Calculated properties

We ran ωB97X-D3(BJ) on gaseous C2F5Br⁺ (doublet, cation of: bromopentafluoroethane) and found that its Hirshfeld spin population per C atom is 0.00 and its Br Hirshfeld spin population is 0.98.
We ran rev-vdW-DF2 on the (210) surface of PtAl2 [Fm-3m] (outer planes as cut: Al2/Pt/Al2/Pt at depths of 0.0/0.7/1.3/2.0 Å) (remark: not checked against measurements) and found that its surface energy γ (at mid-range chemical potentials) is 1.6 J m⁻², its surface energy γ (Al-poor limit) is 1.7 J m⁻² and its surface energy γ (Al-rich limit) is 1.6 J m⁻².
We ran HSE06 on r2SCAN geometries on a Ga atom (bonded to 4 O; 3.97 Å from the defect) at an O vacancy holding one H (charge -1; as H on metal; the missing O was bonded to 2 In, 1 Ga and 1 Zn; nearest metals In at 2.0 Å, In at 2.2 Å, Ga at 2.2 Å, Zn at 2.3 Å and Ga at 3.5 Å) in amorphous indium gallium zinc oxide with an atomic ratio of In:Ga:Zn = 1:3:2 (remark: such values missed their lab check; a learned potential made the glass; metals trap two of the electrons, and in HSE06 such forms are almost never as stable as charge +1) and found that its ⁷¹Ga quadrupolar coupling constant C_Q is 16.7 MHz.
When an erbium-for-aluminum substitution (ErAl) in sapphire (Al₂O₃) is calculated with r2SCAN with HSE06 band edges + a polaron self-interaction correction, the E_ZPL (electron capture, initial charge +1) is 6.95 eV, the reorganisation energy λ for electron capture by a centre of charge +1 is 1.58 eV, the mean phonon energy Eph for capture of an electron by the +1 charge state is 82 meV, the lower bound to the Huang-Rhys S factor for electron capture at a centre in charge state +1 is 19.3, the classical NMP barrier (e⁻ capture, initial charge state +1) is 4.55 eV and the PL FWHM (300 K, electron capture, initial charge +1) is 0.88 eV.
We ran PBEsol ΔSCF on r2SCAN geometries on rhodium at an interstitial site (Rhᵢ) in beta-Si₃N₄ (charge -1, atom: N with 3 Si at 1.74 to 1.76 Å and 1 Rh at 2.35 Å, 2.4 Å from the defect) (remark: such values missed their lab check) and found that its N 1s binding energy shift with respect to the corresponding site in the pristine bulk is -0.25 eV and its N 1s XPS chemical shift vs. the mean of all nitrogen sites in the defect-free crystal is -0.15 eV.
When gaseous Ru(Me-amd)2⁻ (doublet, anion of: bis(N,N'-dimethylacetamidinato)ruthenium) is calculated with ωB97X-D3(BJ) (remark: more diffuse functions might bind the anion more), the Ru partial atomic charge (Hirshfeld) is 0.07 e, the Hirshfeld charge on each N,N'-dimethylacetamidinato ligand is -0.53 e, the Ru Hirshfeld spin population is 0.95 and the Hirshfeld spin population on each N,N'-dimethylacetamidinato ligand is 0.03.
When the reaction Ru(dmbd)(CO)3 → Ru(dmbd)(CO)2* + CO* (Ru(dmbd)(CO)3 = tricarbonyl(2,3-dimethylbutadiene)ruthenium) at a full inhibitor layer of butylphosphonic acid (bound by BuPO3H2 → PC4H10O3* + ½ H2; 5.4 per nm²), less one molecule per cell, on bare (111) face of copper (lateral cell area: 1.48 nm²) is calculated with r2SCAN+rVV10 (remark: not checked against measurements; a higher saddle may lie on the way; the inhibitors move aside, over an unknown barrier; the reference layer relaxed to a lower form; the top may be a constrained point on the way into the layer), the apparent barrier (transition state vs. separated reactants) is 1.68 eV.
When F on O's site next to Li on Ga's site in beta-Ga2O3 [C2/m] (in its lowest form at each charge) is calculated with HSE (remark: the supercell may bias an open shell's anisotropy; not checked against measurements), the Fermi level above EV at which the stable charge state changes between +1 and 0, for a hydrostatic volume change of -1.5% is 1.042 eV, the Fermi level above EV at which the stable charge state changes between +1 and 0, for a hydrostatic volume change of +1.5% is 1.095 eV, the CTL (+1/0) referenced to the valence band edge, -2% in-plane biaxial strain on (001) is 0.979 eV, the CTL (+1/0) referenced to the valence band edge, +2% in-plane biaxial strain on (001) is 1.098 eV, the thermodynamic transition level ε(+1/0) relative to the valence band maximum, uniaxial stress along [100] giving -1% strain is 1.035 eV and the thermodynamic transition level ε(+1/0) relative to the valence band maximum, uniaxial stress along [100] giving +1% strain is 1.103 eV.
When an O atom (bonded to N) of gaseous nitrosyl fluoride (FNO) (free molecule) is calculated with PBEsol ΔSCF on r2SCAN+rVV10 geometries, the O 1s core-electron binding energy (CEBE) relative to vacuum after calibration to a single measured line is 543.70 eV and the O 1s binding energy shift relative to O bonded to 2 H in gas-phase H₂O is 3.80 eV.
When randomly distributed O interstitials in orthorhombic IrSi [Pnma] (concentration of 12.0 per 100 host sites) is calculated with r2SCAN on PBEsol geometries (remark: a cell changed shape, which a film might not allow), the rough proportion of the projected density of states (PDOS) at the Fermi energy due to silicon is 10 %, the rough proportion of the projected density of states (PDOS) at the Fermi energy due to iridium is 83 % and the rough proportion of the projected density of states (PDOS) at the Fermi energy due to oxygen is 7 %.
When RhH(PF₃)₄* → RhH(PF₃)₃* + PF₃* on Al/Rh-terminated RhAl(110) is calculated with r2SCAN+rVV10//rev-vdW-DF2 (remark: the same calculation in rev-vdW-DF2 missed its lab check), the intrinsic activation energy of the surface step, from the adsorbed reactant is 0.64 eV and the transition-state energy referenced to the vapour-phase reactant is -0.08 eV.
We ran HSE on a stack of HfO2/SiO2 on Si0.75Ge0.25(001) strained to Si (interface 2, the first interface of SiO2 with HfO2) (remark: one small model of the interface; the alloy is an ordered stand-in; this method missed its lab check) and found that its valence band discontinuity, Ev of amorphous SiO₂ minus Ev of amorphous HfO₂ is -0.31 eV and its conduction band offset (CBO) of amorphous HfO₂ relative to amorphous SiO₂, positive if the HfO₂ CBM is higher is -1.61 eV.
We ran RPBE//rev-vdW-DF2 on SiF2N(CH3)2 adsorbed on Si-terminated hexagonal MoSi2(10-11) (remark: the same calculation in rev-vdW-DF2 missed its lab check) and found that its formation energy referenced to gas-phase CH₄, NH₃, SiH₄, HF and H₂ is -0.57 eV.
We ran optB88-vdW//r2SCAN+rVV10 on tetrakis(tert-butoxo)hafnium adsorbed on a full inhibitor layer of bis(dimethylamino)dimethylsilane (bound by SiMe2(NMe2)2 + H* → SiC4H12N* + C2H7N; 2.1 per nm²), less one molecule per cell, on amorphous SiO2 with 4.1 OH per nm² (1.45 nm² cell) (remark: not checked against measurements; crowded by its periodic images; one patch of a glass that a learned potential made; the reference layer relaxed to a lower form; the slab has a lower form) and found that its molecular adsorption energy (negative if bound) is -1.53 eV.
We ran r2SCAN+rVV10 on the reaction Si-O + H2O → Si-OH + H-O of one molecule with one Si-O bond in P2O5-SiO2 glass with an atomic ratio Si:P of 8:1 (model composition Si₃₂P₄O₇₄) (single site picked for low TS energy, d(Si–O) = 1.63 Å, attacked Si coordination 4 O, leaving O coordination 2 Si, ∠Si–O–Si = 126°, results at the TS) (remark: the glass is a bond-switching model) and found that its imaginary vibrational frequency with the remaining glass atoms frozen is 822 cm-1, its r(Si_attacked–O_leaving) is 1.97 Å, its Si(attacked)–O(molecule) distance is 1.74 Å, its interatomic distance between the reacting molecule's O and the migrating H is 1.17 Å and its distance between the leaving O and the transferred H is 1.24 Å.
We ran RPBE ΔSCF on r2SCAN+rVV10 geometries on a C atom (bonded to 2 H and 2 C; one of 2 alike) of intact adsorbed tricarbonyl(1,3-cyclohexadiene)ruthenium on adsorbate-free Ru (0001) facet (adsorbate coverage of 0.99 per nm²) (remark: its lab check passed, but had no case like this; at best metastable, as a reacted form is lower; a charge-transfer final state, so the main line may lie higher) and found that its Fermi-referenced C 1s XPS binding energy calibrated to a single measured peak is 284.75 eV.